First-principles data

Crystal, Space group, System, Theory, Result
Y2Pd2In, P4/mbm, "(100) surface, 7.7 Å film", optB86b-vdW, vacuum work function 3.39 eV
orthorhombic HfFe5B2, "Immm, orthorhombic", "Mn_Fe center (9-fold site), 1 of 15 replaced", optPBE-vdW, D(E) averaged from about 0.4 eV below to about 0.4 eV above EF 0.691 states/eV per atom; spin polarization P close to the Fermi level -13.56 %; net spin magnetic moment per cell 27.43 μ_B; maximum local spin moment 1.978 μ_B
rhombohedral Ba3Sc4O9, "R-3m, rhombohedral", "Mn_Sc center (site 2 of 2), 1 of 12 replaced", HLE16, theoretical electronic gap between occupied and empty levels 0.608 eV
monoclinic Mn3CrCo4Ge4, "C2/m, monoclinic", -, r2SCAN meta-GGA, theoretical density 8.086 g/cm^3; average nearest-neighbor distance ⟨dNN⟩ 2.448 Å; a-axis lattice constant 12.78 Å; lattice parameter b 4.055 Å; lattice parameter c 7.034 Å; conventional unit-cell parameter β 123.2 degrees